Simulation summary

We ran r²SCAN on Co_Ni in Au1 Nb6 Ni1 [Pm3̄, cubic] (substitution level 1/4) and found that its substitutional energy is 0.25 eV.

When Ag_Mg in Ga1 Mg1 O4 Sc1 [R3m, rhombohedral] (substitution level 1/4) is calculated with BLYP (remark: doubtful: it includes the strain energy of another functional's geometry), the substitutional energy is 6.76 eV.

When Ge_In in Ba1 In1 Mg1 Pt2 [I4̄m2, tetragonal] (substitution level 1/5) is calculated with r²SCAN, the substitutional energy is 0.11 eV.

When Ge substituting for Sb in Al6P5Sb [C2] (1 in 4) is calculated with PBEsol+D3(BJ) (remark: doubtful: it includes the strain energy of another functional's geometry), the substitutional energy is 0.94 eV.